Simulation summary

Compound	Space group	System	Theory	Electron affinity [eV]	expt.
PbSe	Cmcm	isolated sheet, 2L	HSE06@PBE	3.22	PbSe (Fm-3m): electron affinity = 4.2 eV
BiBr₃	P3̄1m	isolated sheet, 2L	HSE03	4.23	-